formula  space group  functional  remark  result
CaAu6Ga3  P1  DFT (r2SCAN)  -  DOS at the Fermi level 0.30 per eV per atom
Fe2AuO  Ima2  DFT (r2SCAN)  -  volume magnetization μ_0M 1.51 T; spin polarization P at the Fermi energy -64 %
ScIrGa3  No. 221  DFT (r2SCAN)  -  volume 16.1 Å^3/atom
Li8NbO6  P-1  DFT (r2SCAN)  -  4d-projected electron count per Nb site in the occupied bands 2.9; centroid of the occupied Nb 4d PDOS (E_VBM = 0) -5.31 eV; 2p-projected electron count per O site in the occupied bands 5.3; centroid of the occupied O 2p PDOS (E_VBM = 0) -5.32 eV
YCuSi  I41md  DFT (r2SCAN)  -  Y-4d N(E_F) per eV per Y atom 0.96; Cu-3d N(E_F) per eV per Cu atom 0.14; Si-3p N(E_F) per eV per Si atom 0.40
La2Co3As4  P-4m2  DFT (r2SCAN)  -  ΔH_f -0.82 eV atom⁻¹
C13H16S5  No. 4  r2SCAN+rVV10  -  average atomic basin volume of carbon from Bader analysis 8.7 Å3; average atomic basin volume of hydrogen from Bader analysis 6.8 Å3; average atomic basin volume of sulfur from Bader analysis 26.4 Å3
Sc3ZnO  No. 176  DFT (r2SCAN)  -  real part of the dielectric function at 633 nm 4.8; optical dielectric constant (imaginary part, 633 nm) 14
CuMnTiS4  No. 74  DFT (r2SCAN)  -  elastic constant C11 143 GPa; elastic constant C12 51.2 GPa; elastic constant C13 67.5 GPa; elastic constant C22 143 GPa; elastic constant C23 75.5 GPa; elastic constant C33 118 GPa
RbCrSbCl6  C2  r2SCAN+U+rVV10  -  net magnetic moment μ 0.00 Bohr magnetons per atom
Ba2SnSbO6  No. 225  DFT (r2SCAN)  metallic, and in good metals electrons carry most of the heat  Pugh's ratio B/G 1.68; longitudinal sound velocity v_L 6.19 km s⁻¹; shear sound velocity 3.56 km s⁻¹; mean sound speed 3.96 km s⁻¹; Debye temp. 481 K; minimum lattice thermal conductivity 1.2 W/(m K)
TlIn2PuI6  R3  r2SCAN+rVV10  -  local magnetic moment on Pu 4.94 μB
SrGaPO  No. 186  r2SCAN shifted to the HSE06 gap  -  refractive index in the long-wavelength limit 2.46; clamped-ion dielectric permittivity ε(∞) 6.08; real part of the complex refractive index at 589 nm 2.66; long-wavelength birefringence 0.399; refractive-index anisotropy at 589 nm 0.554; reciprocal dispersive power 9.0
NiCu8Zn3  No. 6  DFT (r2SCAN)  metallic, and in good metals electrons carry most of the heat  Pugh's ratio B/G 2.86; longitudinal sound velocity v_L 4.99 km s⁻¹; shear sound velocity 2.43 km s⁻¹; mean sound speed 2.73 km s⁻¹; Debye temp. 357 K; minimum lattice thermal conductivity 1.1 W/(m K)
YScI6  No. 5  r2SCAN shifted to the HSE06 gap with spin–orbit coupling  -  E_onset (direct absorption, α = 1/μm) 3.08 eV; calculated optical absorption onset relative to E_g 0.24 eV; E_onset (direct absorption, α = 10/μm) 3.27 eV; α_dir(589 nm) 0.00 per μm; ideal PCE at 0.5 μm absorber thickness (direct transitions only) 3.5 %
Ag2ZrAl  No. 225  DFT (r2SCAN)  -  spectral position of the reflectivity minimum 420 nm; R at the reflectance dip 39 %